Computed values

We ran PBEsol + dilute-defect thermodynamics on the point defect Al(Mo) in monoclinic Al8Mo3 (space group C2/m, monoclinic) (site of multiplicity 4 and symmetry m, cell with β = 101°) (remark: not checked against measurements) and found that its effective (Arrhenius) formation energy at 300 °C (stoichiometric crystal) is 1.83 eV, its effective (Arrhenius) formation energy at 300 °C (0.2 at.% excess Al) is 0.00 eV and its effective (Arrhenius) formation energy at 300 °C (0.2 at.% excess Mo) is 3.54 eV.
When the point defect Al(i) in tetragonal Re2Al (space group I4/mmm, tetragonal) (Al-Re dumbbell on Re's site, lowest such form found) is calculated with PBEsol + dilute-defect thermodynamics (remark: not checked against measurements), the effective (Arrhenius) formation energy at 300 °C (stoichiometric crystal) is 7.63 eV, the effective (Arrhenius) formation energy at 300 °C (0.2 at.% excess Al) is 6.69 eV and the effective (Arrhenius) formation energy at 300 °C (0.2 at.% excess Re) is 8.57 eV.
When the point defect Vac(Cu) in tetragonal CuAl2 (copper dialuminide) (space group I4/mcm, tetragonal) is calculated with PBEsol + dilute-defect thermodynamics (remark: the same calculation in r2SCAN missed its lab check on diffusion in compounds), the effective (Arrhenius) formation energy at 300 °C (stoichiometric crystal) is 0.84 eV, the effective (Arrhenius) formation energy at 300 °C (0.2 at.% excess Al) is 0.38 eV and the effective (Arrhenius) formation energy at 300 °C (0.2 at.% excess Cu) is 1.30 eV.
When the point defect Al(Pt) in cubic PtAl2 (platinum dialuminide) (space group Fm-3m, cubic) is calculated with PBEsol + dilute-defect thermodynamics (remark: not checked against measurements), the effective (Arrhenius) formation energy at 300 °C (stoichiometric crystal) is 1.13 eV, the effective (Arrhenius) formation energy at 300 °C (0.2 at.% excess Al) is 0.05 eV and the effective (Arrhenius) formation energy at 300 °C (0.2 at.% excess Pt) is 1.66 eV.
We ran PBEsol + dilute-defect thermodynamics on the point defect Vac(Ca) in tetragonal Al4Ca (space group I4/mmm, tetragonal) (remark: the same calculation in r2SCAN missed its lab check on diffusion in compounds) and found that its effective (Arrhenius) formation energy at 300 °C (stoichiometric crystal) is 0.62 eV, its effective (Arrhenius) formation energy at 300 °C (0.2 at.% excess Al) is 0.21 eV and its effective (Arrhenius) formation energy at 300 °C (0.2 at.% excess Ca) is 2.67 eV.
When the point defect Si(Pd) in hexagonal Pd2Si (dipalladium silicide) (space group P-62m, hexagonal) (site of multiplicity 3 and symmetry m2m, lowest such form found) is calculated with RPBE + dilute-defect thermodynamics (remark: not checked against measurements; the crystal distorts easily, so it may depend on the cell), the effective (Arrhenius) formation energy at 300 °C (stoichiometric crystal) is 1.80 eV, the effective (Arrhenius) formation energy at 300 °C (0.2 at.% excess Pd) is 3.24 eV and the effective (Arrhenius) formation energy at 300 °C (0.2 at.% excess Si) is 0.98 eV.
When the point defect Si(i) in hexagonal VSi2 (vanadium disilicide) (space group P6222, hexagonal) (in an open site, not as a dumbbell, lowest such form found) is calculated with RPBE + dilute-defect thermodynamics (remark: not checked against measurements), the effective (Arrhenius) formation energy at 300 °C (stoichiometric crystal) is 4.33 eV, the effective (Arrhenius) formation energy at 300 °C (0.2 at.% excess Si) is 3.38 eV and the effective (Arrhenius) formation energy at 300 °C (0.2 at.% excess V) is 4.97 eV.
We ran r²SCAN + dilute-defect thermodynamics on the point defect Vac(Al) in trigonal Ni2Al3 (space group P-3m1, trigonal) (site of multiplicity 1 and symmetry -3m.) (remark: this method missed its lab check on diffusion in compounds) and found that its effective (Arrhenius) formation energy at 300 °C (stoichiometric crystal) is 3.02 eV, its effective (Arrhenius) formation energy at 300 °C (0.2 at.% excess Al) is 3.25 eV and its effective (Arrhenius) formation energy at 300 °C (0.2 at.% excess Ni) is 2.64 eV.